Simulation summary

Calculations on FrPbSb (C2/m) with HISS yield a theoretical energy gap of 0.00 eV. With HSE06, we obtain for the (110) surface of Ag4Zn5Al (P4/mmm) (7.9 Å film) a theoretical energy gap of 0.00 eV. With WC, we obtain for CoCu3Al4 (P4/mmm) a theoretical energy gap of 0.00 eV. With HSE06, we obtain for the (1 0 1) surface plane of Cs2Ga3 (I4/mmm) (5.8 Å film) a theoretical energy gap of 0.49 eV. With mBEEF, we obtain for a thin film exposing the (100) face of MgAg2Cu (about 10 Å thick ({110} on the underlying tetragonal axes)) a theoretical energy gap of 0.00 eV. With AM05, we obtain for Sn4Ge3C (P-43m) a theoretical energy gap of 0.00 eV. Calculations on Be2Nd2SiO7 (P-421m) with PBEsol+U+SOC yield a theoretical energy gap of 4.41 eV. Calculations on the (10-10) surface plane of Hf2As (P-62m) (18.7 Å film) with r²SCAN yield a theoretical energy gap of 0.00 eV. With sX-LDA, we obtain for RbGeSbBr6 (P312) a theoretical energy gap of 3.03 eV. With MGGAC, we obtain for Zr3VNi8Ga4 (Pm-3m) a theoretical energy gap of 0.00 eV. With TM, we obtain for the (1 0 0) surface plane of Ag5Al3 (C2/m) (4.6 Å film) a theoretical energy gap of 0.00 eV. With HSE06, we obtain for the (0 0 1) surface plane of RbCuTe3 (C2/c) (3.8 Å film) a theoretical energy gap of 1.55 eV. With HISS, we obtain for ordered In0.25Ga0.75P0.75As0.25 (R3m) a theoretical energy gap of 1.49 eV. Calculations on MoW6Al (C2/m) with HSE06 yield a theoretical energy gap of 0.00 eV. Calculations on ordered MnFeCoSn0.5Si0.5 (P-4m2) with PBEsol+DMFT yield a theoretical energy gap of 0.00 eV. With HSE06, we obtain for the (001) surface of Au4Ag3 (Immm) (10.0 Å film) a theoretical energy gap of 0.00 eV. Calculations on the (11-20) surface plane of Mg2NiSi (P63/mmc) (10.2 Å film) with HSE06 yield a theoretical energy gap of 0.00 eV. With HISS, we obtain for the (1 0 0) surface plane of ordered Mg0.5Cd0.25Zn0.25Se (I-42m) (11.8 Å film) a theoretical energy gap of 1.85 eV. Calculations on MgBeHg8S4Se6 (C2) with HSE06 yield a theoretical energy gap of 0.60 eV. With PBEsol, we obtain for the (001) surface of CsHg2GaTe4 (I222) (9.4 Å film) a theoretical energy gap of 1.50 eV. Calculations on a 2D slab of ordered GeS0.375Se0.375Te0.25 (Cm) (2 layers) with r²SCAN+rVV10 yield a theoretical energy gap of 1.00 eV. Calculations on the (100) surface of Y3CuO (Cmcm) (3.6 Å film) with r²SCAN+D3(BJ)-ATM yield a theoretical energy gap of 0.00 eV. With r²SCAN+SOC, we obtain for the (11-20) surface plane of La2RhSe (R-3m) (4.1 Å film) a theoretical energy gap of 0.00 eV. With HSE06, we obtain for the (001) surface of TaPt8 (I4/mmm) (7.8 Å film) a theoretical energy gap of 0.00 eV.